wurtzite gallium nitride (#186), v_{Ga}-In_{Ga} associate, charge -2, spin 1/2, about Cs symmetry, nucleus: N with 3 Ga at 1.85 to 1.86 Å, 3.41 Å from the atom with the most spin, mean of 2 alike / PBEsol on HSE06 geometries / isotropic ¹⁴N hyperfine coupling a: 7.24 MHz / axial ¹⁴N hyperfine coupling b (A∥ = a + 2b): 5.59 MHz / quadrupole coupling eQVzz/h of ¹⁴N: -1.58 MHz / net spin on the atom (in its Voronoi cell): 0.122 electrons
amorphous In-Ga-Zn-O (In:Ga:Zn = 1:1:2), O vacancy holding one H (charge 0; as H on metal; the missing O was bonded to 1 In, 1 Ga and 1 Zn; nearest metals In at 2.0 Å, Zn at 2.2 Å, Ga at 2.4 Å, Zn at 3.1 Å and Zn at 3.2 Å) / hybrid DFT (HSE06) (remark: not checked against measurements; a learned potential made the glass; it may ionize in a larger cell) / energy relative to the mean of the two neighbouring charge states (positive if this form is never stable): 1.02 eV
amorphous In-Ga-Zn oxide (In:Ga:Zn = 1:3:6), O atom (bonded to 2 Ga and 1 Zn; 2.86 Å from the defect) at an O vacancy holding one H (charge +1; as H on metal; the missing O was bonded to 1 Ga and 3 Zn; nearest metals Ga at 1.7 Å, Zn at 2.0 Å, Zn at 2.1 Å, Zn at 2.6 Å and Zn at 3.4 Å) / HSE06 on r2SCAN geometries (remark: such values missed their lab check; a learned potential made the glass) / quadrupole coupling C_Q of ¹⁷O: 4.39 MHz
pristine (110) face of NiAl, ordered monolayer of the phosphonic acid C12H27O3P (R-PO(OH)2 → RPO3* + H2, R = dodecyl), packing density 4.33 molecules/nm², 1 per supercell / BEEF-vdW on rev-vdW-DF2 geometries (remark: not checked against measurements) / reaction energy per molecule (from the uncoated surface and the gas, negative if favourable): -2.58 eV / work function of the uncoated surface: 4.93 eV
monoclinic hafnium oxide, v_{O}-v_{Hf} associate, O site, CN = 3 (Hf), d_avg = 2.08 Å, M = 0 μB (q = -2), 1 μB (q = -3), metastable at q = -2 / DD-r2SCAN / mass-weighted displacement ΔQ between the charge states (-2/-3): 3.53 amu^½ Å / largest displacement of an atom between the charge states (-2/-3): 0.17 Å
H-terminated Ge(100)-(2×1) (one H per dimer atom), C atom (in C6H14N; bonded to H, N and 2 C; one of 2 alike) of the adsorbed product of the step Ge-H* + SiH3(NiPr2) → Ge-NiPr2* + SiH4, adsorbate coverage of 0.78 per nm² / r2SCAN ΔSCF on r2SCAN+rVV10 geometries (remark: not checked against measurements; the product may have lower forms) / core-level C 1s binding-energy shift (relative to C bonded to H, N and 2 C in gaseous SiH3(NiPr2)): -1.20 eV / initial-state part of the C 1s shift (relative to C bonded to H, N and 2 C in gaseous SiH3(NiPr2)): 0.26 eV / final-state (screening) part of the C 1s shift (relative to C bonded to H, N and 2 C in gaseous SiH3(NiPr2)): -1.46 eV
reactant complex of the gas-phase protolysis Ru(Me-amd)2(CO)2 + (CH3)2NNH2 → Ru(CH3N(CH3)NH)(Me-amd)(CO)2 + HMe-amd, singlet; HMe-amd: N,N'-dimethylacetamidine, Me-amd: N,N'-dimethylacetamidinate / PW6B95-D3(BJ)//ωB97X-D3(BJ) (remark: not checked against measurements) / enthalpy at 298 K relative to the separated reactants: -18.2 kJ/mol
Ti(CH3CH(CH3)O)4 + Si2H6 → Ti(CH3CH(CH3)O)3(SiH3) + SiH3OCH(CH3)2 (silylation, gas phase) / ωB97M-V//ωB97X-D3(BJ) (remark: not checked against measurements) / reaction enthalpy at 298 K: 43.4 kJ/mol / Gibbs energy of reaction at 100 °C and 1 bar: 30.8 kJ/mol / Gibbs energy of reaction at 200 °C and 1 bar: 27.5 kJ/mol / Gibbs energy of reaction at 300 °C and 1 bar: 24.1 kJ/mol / Gibbs energy of reaction at 400 °C and 1 bar: 20.8 kJ/mol
layered hexagonal (held flat) AlN with Ca on 8.33% of the cation sites and Ti on 8.33% of the cation sites, clamped to the wurtzite phase's (0001) plane at +3% biaxial strain, one quasi-random Al40Ca4Ti4N48 cell / HSE06 on r2SCAN+rVV10 geometries (remark: not checked against measurements) / highest filled level relative to the wurtzite film's (aligned at the anions): 0.73 eV / lowest empty level relative to the wurtzite film's (aligned at the anions): -0.02 eV
(2×1)-reconstructed Si0.5Ge0.5(100) surface with each dimer atom capped by a single H, band of the twist of CH2 bonded to C and N (3 modes per cell) at the reacting site after the step Si-H* + Hf(NEtMe)4 → Si-Hf(NEtMe)3* + HNEtMe, cell area 1.2 nm² / rev-vdW-DF2 (remark: one random arrangement of the alloy; the product may have lower forms) / harmonic wavenumber (intensity-weighted mean): 1290 cm-1
bixbyite scandium oxide, v_{O}-Mg_{Sc} associate, ground-state structure at each charge state q / DFT (r2SCAN) (remark: not checked against measurements) / lowest principal value of the elastic dipole (positive if it expands the crystal) (charge -1, Fermi level at the valence band top): -1.6 eV / middle principal value of the elastic dipole (positive if it expands the crystal) (charge -1, Fermi level at the valence band top): -0.6 eV / highest principal value of the elastic dipole (positive if it expands the crystal) (charge -1, Fermi level at the valence band top): -0.1 eV
tetragonal strontium titanate (#140), Ir_{Ti}, spin magnetic moments of 2 and 1 μB in charge states +1 and 0, respectively / HISS (remark: depends on the cell's size; may include a distortion of the host itself; such values missed their lab check) / vertical emission energy if radiative (electron capture at charge +1): 1.10 eV / vertical photoionization energy (electron release from charge 0): 3.06 eV / vertical emission energy if radiative (hole capture at charge 0): 1.00 eV / vertical photoionization energy (hole release from charge +1): 2.96 eV
freestanding ZrO2 membrane with (101) faces and 6 cation layers, derived from the tetragonal P42/nmc polymorph, Miller indices w.r.t. a = 3.6, b = 3.6, c = 5.2 Å, 1 by 2 supercell, clean, 1 V_O and 2 La_Zr per 91 Å², subsurface dopants (cation layer 2) / r2SCAN+rVV10 (remark: not checked against measurements) / mean change on doping in the bond vectors of cation layer 1 (counted from the face near the dopants): 0.46 Å / mean change on doping in the bond vectors of cation layer 2 (counted from the face near the dopants): 0.30 Å / mean change on doping in the bond vectors of cation layer 3 (counted from the face near the dopants): 0.12 Å / mean change on doping in the bond vectors of cation layer 4 (counted from the face near the dopants): 0.05 Å / mean change on doping in the bond vectors of cation layer 5 (counted from the face near the dopants): 0.04 Å / mean change on doping in the bond vectors of cation layer 6 (counted from the face near the dopants): 0.05 Å
amorphous In-Ga-Zn-O (In:Ga:Zn = 2:3:1), O atom (bonded to 3 Ga; to 3 Ga and 1 Zn without the defect; 3.88 Å from the defect) at interstitial H (charge +1; as a hydroxyl; nearest metals Ga at 2.4 Å, In at 2.5 Å, Ga at 2.5 Å, Ga at 2.8 Å and Ga at 3.0 Å) / LAK on r2SCAN geometries (remark: such values missed their lab check; a learned potential made the glass; includes a lasting rearrangement of the glass) / quadrupole coupling C_Q of ¹⁷O: 4.50 MHz
hydroxylated α-Al2O3(0001), with 15.3 bridging OH per nm², reaction O-H* + O-Al(iBu)2* → (O)2Al(iBu)* + isobutane (later ligand exchange; following O-H* + Al(iBu)3 → O-Al(iBu)2* + isobutane; the grafted Al is bonded to one O and one OH of the surface), 1.37 nm² cell / transition-state theory on RPBE//r2SCAN+rVV10 (remark: r2SCAN+rVV10 missed its lab check on barriers) / log10 of the rate constant of crossing the barrier in s⁻¹ (100 °C): 4.6 / log10 of the rate constant of crossing the barrier in s⁻¹ (200 °C): 6.4 / log10 of the rate constant of crossing the barrier in s⁻¹ (300 °C): 7.6 / log10 of the rate constant of crossing the barrier in s⁻¹ (400 °C): 8.4
a regular O atom near the interface of SiO2 on 4H-SiC(1-100), 1.2 Å into the amorphous SiO2 from interface 2, total charge +1, reaction: H in a bond of the channel → H on the interface's O / hybrid DFT (HSE06) (remark: one path at one site in one model; not checked against measurements) / forward barrier: 1.43 eV / reverse barrier: 2.21 eV / reaction energy (final less initial state): -0.78 eV